Computed values

According to DFT-HSE06, rhombohedral BaMn(BO3)2 (R-3) has a calculated band gap Eg of 3.46 eV.